DFT results

Compound  Symmetry  Functional  Result
Ca4Cu3Ga  Pmm2  DFT (r2SCAN)  average QTAIM charge of Ca 1.31 e; average QTAIM charge of Cu -1.30 e; average QTAIM charge of Ga -1.32 e
Y$_{3}$Ga$_{4}$Al$_{2}$  #12  DFT (r2SCAN)  n(Al 3p) per atom summed over filled states 2.2; occupied Al 3p band center relative to the Fermi level -2.80 eV
C10H8O2  P-1  r2SCAN+rVV10 shifted to the HSE06 gap  589 nm refractive index along an indicatrix axis inclined at 45° to b 1.73; n(589 nm) at 43° from the a axis 1.75; n(589 nm) at 46° from c 1.82
Y$_{5}$RuIr$_{2}$  #55  DFT (r2SCAN)  unscreened free-carrier plasma energy ħω_p 2.41 eV; lowest principal unscreened plasma frequency 2.34 eV; energy of the lowest-lying plasmon 11.64 eV; total solar absorptance of an opaque surface 45 %; T$_{lum}$ (film thickness 10 nm) 21 %; width of the hyperbolic frequency range 0.00 eV
Y$_{5}$Sc$_{3}$As$_{8}$  #166  DFT (r2SCAN)  ΔH$_{f}$ -1.71 eV per atom
C$_{17}$H$_{11}$BrN$_{2}$  #2  r2SCAN+rVV10 shifted to the HSE06 gap  n(589 nm) at 29° from the a axis 1.66; 589 nm refractive index along an indicatrix axis inclined at 35° to b 2.37; n(589 nm) at 21° from c 2.39
Nb$_{6}$CoGa$_{2}$  #189  DFT (r2SCAN)  Im ε$_{inter}$ at ħω = 0.5 eV 58; Im ε$_{inter}$ at ħω = 0.75 eV 67; Im ε$_{inter}$ at ħω = 1 eV 41; Im ε$_{inter}$ at ħω = 1.25 eV 41; Im ε$_{inter}$ at ħω = 1.5 eV 35; Im ε$_{inter}$ at ħω = 2 eV 27
CoNiPd2  P4/mmm  DFT (r2SCAN)  μ_0M_s 0.80 T; spin polarisation at the Fermi level -79 %